First-principles data

Crystal & System & Functional & Remark & Result \\
\hline
SiH2F(ads) → SiH2(ads) + F(ads) on clean Si-terminated ZrSi2(021), axes c < a < b & - & r2SCAN+rVV10//rev-vdW-DF2 & the same calculation in rev-vdW-DF2 missed its lab check & forward activation barrier from the adsorbed reactant 0.81 eV \\
an O vacancy near the interface of amorphous La2O3 on amorphous HfO2 & 2.2 Å into the amorphous HfO2 from interface 2, at a site bonded to 4 Hf & TASK & one site in one model; the same calculation in HSE06 missed its lab check & Hubbard U of the defect level, U_eff, with q = 0 as the middle charge state 0.84 eV; Hubbard U of the defect level, U_eff, with q = -1 as the middle charge state 0.06 eV \\
OH-functionalized amorphous SiO2 at 4.1 OH/nm² & etch step (*O)2SiF2 + SF4(g) → (*O)SiF3 + *OSF3 (SF4 breaking the Si-O back bond; once the site has reacted with 1 HF), site: Si, initial bonds: F 1.57 Å, F 1.58 Å, O 1.59 Å, O 1.61 Å, bond broken: 1.61 Å, cell area: 1.45 nm² & HSE06-D3(BJ)//r2SCAN+rVV10 & not checked against measurements; one patch of a glass that a learned potential made; one site of one small amorphous model; the surface is metastable, as it has a lower form & E_ads = E(surface + reactant) − E(surface) − E(reactant) -0.58 eV; reaction energy from separated reactants to product -0.27 eV; net energy change from non-interacting reactants to product at the preferred site among those tested -0.73 eV \\
Al2O3 on 4H-SiC(0001) & O atom (bonded to 1 Si at 1.67 Å and 1 Al at 1.77 Å with an angle of 127°; 2.3 Å from the defect's centre; 0.9 Å into the amorphous Al2O3 from the interface at the Si face (0001) of 4H-SiC) at an O vacancy (charge +2; 2.9 Å into the amorphous Al2O3 from the interface at the Si face (0001) of 4H-SiC) in a stack & HSE06 ΔSCF & atoms' shifts narrowly missed their lab check; one small model of the interface; includes a wider rearrangement of the stack; atoms move off their sites & change in the same atom's O 1s binding energy on introducing the defect -0.34 eV \\